formula & case & theory & Bader charge of the reacting C atom at the transition state [e] & Bader charge of the reacting H atom at the transition state [e] \\
\hline
Ru(0001) slab carrying a complete H adlayer in the fcc hollows & reaction HfCp(NMe2)3 → C11H22HfN3* + H* (by C-H scission; HfCp(NMe2)3 = (cyclopentadienyl)tris(dimethylamido)hafnium), 1.01 nm² cell & r2SCAN+rVV10 & 0.63 & -0.15 \\